DFT results

compound	space group	case	theory	remark	result	experiment
monoclinic Hg2ZnS2Se	Cm	Te_S (site 4 of 4), 1 out of 12	r²SCAN	-	lattice constant a 13.75 angstrom; cell length b 4.113 angstrom; c-axis lattice parameter 11.86 angstrom; average of the 4 shortest interatomic distances from the doping site 2.696 angstrom; atomic volume change ΔΩ/Ω0 1.964 %	-
triclinic Zr3Ti2S10	P-1	Sb_S (site 2 of 5), 1 out of 20	r²SCAN+D3(BJ)	-	lattice constant a 3.564 angstrom; cell length b 6.898 angstrom; c-axis lattice parameter 13.68 angstrom; average of the 3 shortest interatomic distances from the doping site 2.893 angstrom; atomic volume change ΔΩ/Ω0 1.076 %	-
NiAs-type SnCu	P63/mmc	Sb substituting for Sn, 1 in 16	r²SCAN	-	lattice constant a 4.141 angstrom; c-axis lattice parameter 5.027 angstrom; average of the 6 shortest interatomic distances from the doping site 2.690 angstrom; atomic volume change ΔΩ/Ω0 0.210 %	-
gurimite (barium orthovanadate)	-	Zr_Ba (6-fold site), Zr doping level: 8.33%	HSE06	doubtful: the cell's symmetry or starting geometry may have kept it from a lower structure	lattice constant a 5.802 angstrom; c-axis lattice parameter 20.90 angstrom; average of the 6 shortest interatomic distances from the doping site 2.171 angstrom; atomic volume change ΔΩ/Ω0 -1.832 %	-
trigonal Ba3AgSb2O9	P-3m1	-	r²SCAN	-	lattice constant a 5.859 angstrom; c-axis lattice parameter 7.269 angstrom	-
tetragonal Ti2Pt2InSb	I-42d	-	r²SCAN	-	lattice constant a 6.185 angstrom; c-axis lattice parameter 12.41 angstrom	-
Mg9Si5	P63/m	In substituting for Si (site 3 of 3), 1 in 10	r²SCAN	-	lattice constant a 7.231 angstrom; c-axis lattice parameter 12.23 angstrom; average of the 9 shortest interatomic distances from the doping site 2.923 angstrom; atomic volume change ΔΩ/Ω0 2.010 %	-
hexagonal dinickel germanide	P63/mmc	Mo_Ge, 1 out of 12	PBEsol	-	lattice constant a 3.992 angstrom; c-axis lattice parameter 5.001 angstrom; average of the 11 shortest interatomic distances from the doping site 2.509 angstrom; atomic volume change ΔΩ/Ω0 0.726 %	-
monoclinic Hf4SSeTe6	Pm	-	r²SCAN+D3(BJ)	-	lattice constant a 6.608 angstrom; cell length b 3.819 angstrom; c-axis lattice parameter 13.88 angstrom; lattice angle β of the conventional cell 90.02 degrees	-
stannite silver zinc tin sulfide	-	Pt_Ag, 1 out of 8	r²SCAN	-	lattice constant a 5.480 angstrom; c-axis lattice parameter 12.08 angstrom; average of the 4 shortest interatomic distances from the doping site 2.372 angstrom; atomic volume change ΔΩ/Ω0 -1.102 %	-
HfTaNbC3	P3m1	-	r²SCAN	-	lattice constant a 3.154 angstrom; c-axis lattice parameter 16.10 angstrom	-
hexagonal LaCo4B	P6/mmm	Ba_La (20-fold site), 1 out of 6	r²SCAN	-	lattice constant a 5.180 angstrom; c-axis lattice parameter 6.751 angstrom; average of the 20 shortest interatomic distances from the doping site 3.211 angstrom; atomic volume change ΔΩ/Ω0 1.391 %	-
NbRhSi	Pnma	Pt substituting for Rh, 1 in 8	r²SCAN	-	lattice constant a 6.420 angstrom; cell length b 3.750 angstrom; c-axis lattice parameter 7.322 angstrom; average of the 4 shortest interatomic distances from the doping site 2.448 angstrom; atomic volume change ΔΩ/Ω0 0.398 %	-
24R-silicon carbide	R3m	Cd_Si (site 1 of 8), Cd doping level: 12.5%	r²SCAN	-	lattice constant a 3.085 angstrom; c-axis lattice parameter 63.71 angstrom; average of the 4 shortest interatomic distances from the doping site 2.276 angstrom; atomic volume change ΔΩ/Ω0 5.897 %	-
trigonal VWTaC3	P3m1	-	r²SCAN	-	lattice constant a 3.069 angstrom; c-axis lattice parameter 7.484 angstrom	-
orthorhombic ruthenium diboride	-	Ga_B, Ga doping level: 6.25%	r²SCAN	-	lattice constant a 2.948 angstrom; cell length b 4.701 angstrom; c-axis lattice parameter 4.078 angstrom; atomic volume change ΔΩ/Ω0 4.913 %	-
rhombohedral In3Ga4AlN8	R3m	Ge_In (site 2 of 3), 1 out of 9	r²SCAN	-	lattice constant a 3.284 angstrom; c-axis lattice parameter 65.02 angstrom; average of the 4 shortest interatomic distances from the doping site 1.884 angstrom; atomic volume change ΔΩ/Ω0 -1.012 %	-
InGaP2	P-4m2	Sn substituting for Ga (site 3 of 3), 1 in 8	r²SCAN	-	lattice constant a 4.052 angstrom; c-axis lattice parameter 22.79 angstrom; average of the 4 shortest interatomic distances from the doping site 2.557 angstrom; atomic volume change ΔΩ/Ω0 2.101 %	-
L12 Pt3In	Pm-3m	Cu_Pt, 1 out of 24	r²SCAN	-	lattice constant a 4.008 angstrom; average of the 12 shortest interatomic distances from the doping site 2.803 angstrom; atomic volume change ΔΩ/Ω0 -0.489 %	-
Heusler Co2FeSi	-	Pt_Co, 1 out of 16	r²SCAN	-	lattice constant a 5.642 angstrom; average of the 8 shortest interatomic distances from the doping site 2.525 angstrom; atomic volume change ΔΩ/Ω0 2.295 %	-
hexagonal WSi2	P6222	Pt substituting for Si, 1 in 18	r²SCAN	-	lattice constant a 4.651 angstrom; c-axis lattice parameter 6.524 angstrom; average of the 10 shortest interatomic distances from the doping site 2.639 angstrom; atomic volume change ΔΩ/Ω0 1.738 %	-
triclinic Sn3SiC2	P1	-	r²SCAN	-	lattice constant a 3.764 angstrom; cell length b 5.573 angstrom; c-axis lattice parameter 6.441 angstrom; mass density 5.830 g/cm^3; nearest-neighbor distance averaged over all atoms 1.965 angstrom; mean nearest-neighbour distance of Sn 2.290 angstrom	-
trigonal Sn4Te5	P-3m1	S_Te (site 1 of 3), S doping level: 5%	r²SCAN+rVV10	-	lattice constant a 4.326 angstrom; c-axis lattice parameter 17.45 angstrom; average of the 6 shortest interatomic distances from the doping site 2.989 angstrom; atomic volume change ΔΩ/Ω0 -1.340 %	-
tetragonal MnFe2Pd4Ni5	P4/mmm	-	PBEsol	-	lattice constant a 3.685 angstrom; c-axis lattice parameter 10.83 angstrom	-
tetragonal PdPtNi2Ge2	P4mm	-	r²SCAN	-	lattice constant a 3.625 angstrom; c-axis lattice parameter 6.176 angstrom	-
tetragonal AgCuCdSiS4	I-4	Br_S, 1 out of 16	r²SCAN	-	lattice constant a 5.685 angstrom; c-axis lattice parameter 10.47 angstrom; average of the 4 shortest interatomic distances from the doping site 2.841 angstrom; atomic volume change ΔΩ/Ω0 2.846 %	-
monoclinic TaTi5O12	C2/m	-	r²SCAN	-	lattice constant a 8.842 angstrom; cell length b 6.576 angstrom; c-axis lattice parameter 7.186 angstrom	-
monoclinic AgCrTeF2	P2/m	O_F, 1 out of 12	PBEsol	-	lattice constant a 3.859 angstrom; cell length b 5.709 angstrom; c-axis lattice parameter 3.922 angstrom; average of the 2 shortest interatomic distances from the doping site 1.781 angstrom; atomic volume change ΔΩ/Ω0 -1.095 %	-
PbSe	P63/mmc	-	r²SCAN	-	lattice constant a 4.273 angstrom; c-axis lattice parameter 7.558 angstrom; mass density 7.954 g/cm^3; nearest-neighbor distance averaged over all atoms 3.107 angstrom; min. internuclear distance 3.107 angstrom	PbSe (clausthalite, Fm-3m): density = 8.269 g/cm³ (X-ray)
monoclinic sodium hexafluorovanadate(III)	P21/c	Mg_V, 1 out of 4	r²SCAN	-	lattice constant a 5.453 angstrom; cell length b 5.711 angstrom; c-axis lattice parameter 9.558 angstrom; average of the 6 shortest interatomic distances from the doping site 1.979 angstrom; atomic volume change ΔΩ/Ω0 -0.256 %	-
Mn2Ir	-	slab model of the (010) surface, with a thickness of about 7 Å	PBEsol	not the ground state; doubtful	lattice constant a 5.120 angstrom; cell length b 7.828 angstrom; nearest-neighbor distance averaged over all atoms 2.449 angstrom; z_max − z_min of the atomic positions 5.920 angstrom	-
monoclinic La4Te2SeS	P2/m	-	r²SCAN	-	lattice constant a 7.609 angstrom; cell length b 4.381 angstrom; c-axis lattice parameter 7.751 angstrom	-